Simulation summary

SiSn [P-6m2], (0001) surface, 7.0 Å film, hydrogen-capped by r²SCAN => slab thickness between the outermost non-H nuclei 4.090 angstrom, smallest separation between two non-hydrogen atoms 2.367 angstrom
(11$\bar{2}$0) In$_2$NAs surface [R3m, No. 160], 3.9 Å thick film by PW91 => specific surface energy 0.31 J m⁻²
GaVC2 (gallium vanadium carbide) [P63mc], mercury atom occupying a gallium lattice site (Hg_{Ga}), 12.5% Hg doping by GGA-PBE => calculated gap between the highest occupied and lowest unoccupied levels 0.000 eV
(001) monoclinic Ag$_2$CO$_3$ surface, 14.8 Å thick film by GGA-PBEsol => mean nearest-neighbour (NN) spacing 1.568 angstrom, height difference between the highest and lowest nuclei in the film 13.73 angstrom, separation of the closest pair of atoms 1.276 angstrom